Computed values

BEEF-vdW gives titanium on the tantalum site (site 1 of 2) in 6R-tantalum disulfide (on 1 of 8 sublattice sites) (remark: doubtful: it includes the strain energy of another functional's geometry) a substitution energy of -0.96 eV. HSE06 gives HoAu2 (I4/mmm) a net magnetic moment of 1.36 μB/atom. SCAN gives the (010) surface of InAlPSb (Cc) (17.0 Å film) (remark: doubtful: it includes the strain energy of another functional's geometry) a surface energy of 0.66 J/m2. r2SCAN+D3(BJ) predicts that a nanosheet of epsilon-indium monoselenide (1-layer slab) has a mean distance to the nearest neighbour of 2.645 Å, a height between the outermost atoms of 5.334 Å and a lattice constant a of 4.016 Å. r²SCAN predicts that a neutral Pd-on-Sb antisite (site 2 of 2) in Pd12GaSb3 (P4/mmm) (32-atom cell) has a mean outward shift of the defect site's first shell of neighbours of -0.007 Å and a largest shift of a host atom of 0.121 Å. PBEsol gives MnFe4Pt4Ni (P4mm) (remark: not the ground state) a bulk modulus of 221 GPa. HSE12s gives ScBi3O6 (P21/c) a computed band gap of 3.45 eV. r2SCAN+D3(BJ) gives niobium on the germanium site in A15 Mo3Ge (25% Nb substitution) a density of states within about 0.4 eV of the Fermi level of 0.536 states/eV per atom.